DFT results

Crystal & Symmetry & System & Functional & Remark & Result \\
\hline
aluminum & Fm-3m, cubic & cleavage fracture on a (111) plane decorated with Mo_Al substitutional defects, Γ_Mo = 3.63 nm⁻² (1 per 4 primitive 2D cells), cell charge q = 0, cleaved between atomic planes spaced by 2.30 Å & r²SCAN & not checked against measurements & relaxed work of separation (both faces together) 2.15 J/m² \\
pristine W(110) & - & H2O adsorbed on a full inhibitor layer of aniline (bound by aniline → C6H6N* + ½ H2; 2.0 per nm²), supercell area 1.48 nm², p_gas = 10 Pa & transition-state theory on rev-vdW-DF2//r²SCAN+rVV10 & r2SCAN+rVV10 missed its lab check on layers' densities and losses; includes a rearrangement of the surface & log10 of the equilibrium fractional coverage by the intact molecule, ignoring reactions (250 °C) -5.3 \\
gaseous MgHCl & - & name: chlorohydridomagnesium & binary-encounter-Bethe (BEB) theory on Hartree-Fock orbitals with an ωB97M-V threshold & not checked against measurements & peak total electron-impact ionization cross section 6.60 Å²; electron energy at the peak of the ionization cross section 58 eV \\
the reaction SiH* → H* + Si* on Ru(10-11) & - & - & r²SCAN+rVV10//rev-vdW-DF2 & not checked against measurements & reaction energy (each species adsorbed separately) -0.42 eV \\
β-Si3N4(0001) with 6.0 OH/nm² and 6.0 NH/nm² & - & HfCl4 adsorbed on a full inhibitor layer of (dimethylamino)trimethylsilane (bound by SiMe3(NMe2) + H* → SiC3H9* + C2H7N; 2.0 per nm²), slab cell with a surface area of 1.50 nm² & optB88-vdW//r²SCAN+rVV10 & not checked against measurements; the slab has a lower form & molecular adsorption energy (negative if bound) -0.44 eV \\
Se replacing one Sn atom in isolated 1L puckered SnSe & - & - & dielectric-dependent range-separated hybrid r²SCAN & the same atoms are lower as another defect; an unsure charge correction; such values missed their lab check & transition level above valence band (0/-2) 0.84 eV; transition level below conduction band (0/-2) 1.35 eV; transition level relative to the vacuum level (0/-2) -4.24 eV \\
the reaction Mo(CH2CHCH2)Cp(CO)2* + O* → Mo(cyclo[CCHCHCHCH])(CH2CHCH2)(CO)2* + OH* on Mo(321) & - & - & rev-vdW-DF2 & this method missed its lab check; the barrier may be far too high, as the path may not begin at the reactant's lowest pose & activation barrier from the separately adsorbed reactants 3.15 eV \\
near-interfacial V_O in an amorphous HfO2/InGaZn4O7 bilayer, both layers amorphous & - & d = 0.1 Å from interface 2 into a-InGaZn4O7, first shell 2 Hf / 1 Zn, EF = EV (a-InGaZn4O7), μ ref. O2 molecule & r²SCAN & one site in one model; a lower structure may be missing; not checked against measurements & formation energy (charge +2) -0.20 eV \\